First-principles data

PBEsol gives Ga3AlSb3As (Amm2) an energy of mixing from Ga3AlSb4 and Ga3AlAs4 in the Amm2 structure of 32.75 meV/atom.
PBEsol gives ordered Ga0.75Al0.25Sb0.5As0.5 (Amm2, No. 38) an energy of mixing from Ga3AlSb4 and Ga3AlAs4 in the Amm2 structure of 28.77 meV/atom.